Calculated properties

r2SCAN meta-GGA gives the (110) surface of Al2SnS4 (I422) an E$_{surf}$ of 0.13 J/m2.
r2SCAN+rVV10 gives a (211)-oriented surface of Ba-Ga compound Ba$_5$Ga$_2$ (Ibam, orthorhombic) an E$_{surf}$ of 0.42 J/m2.
r2SCAN meta-GGA gives a (101)-oriented surface of Zr-Fe-Ni compound Zr$_2$Fe$_3$Ni (P1, triclinic) an E$_{surf}$ of 2.32 J/m2.
r2SCAN meta-GGA gives a (111)-oriented GaYCaGeO$_6$ surface (Pm, monoclinic) an E$_{surf}$ of 1.45 J/m2.
r2SCAN meta-GGA predicts that a (01$\bar{1}$1)-oriented surface of lithium lanthanum antimonide (Li$_3$LaSb$_2$) (P$\bar{3}$m1, trigonal) has an E$_{surf}$ of 0.53 J/m2.
r2SCAN meta-GGA gives the (100) surface of Ba4Nd2Cu5TaO14 (P4/mbm) an E$_{surf}$ of 1.19 J/m2.
r2SCAN meta-GGA gives a (001)-oriented Ir$_4$LaRbGe$_2$Si$_2$ surface (P4/mmm, tetragonal) an E$_{surf}$ of 0.37 J/m2.
r2SCAN meta-GGA gives a (001)-oriented surface of tantalum carbide (Ta$_{15}$C$_{13}$) (Immm, orthorhombic) an E$_{surf}$ of 1.54 J/m2.